Calculated properties

When Va$_\text{Se}^{0}$ in tetragonal Ra$_{3}$Ge$_{2}$Si$_{2}$Se (space group I4cm) (Se-rich conditions) is calculated with r2SCAN+rVV10, the formation enthalpy is 4.65 eV. We ran r²SCAN on Va$_\text{N}^{0}$ in hexagonal WNa$_{6}$N$_{4}$ (space group P6$_{3}$mc) (N-rich conditions) and found that its formation enthalpy is 2.40 eV.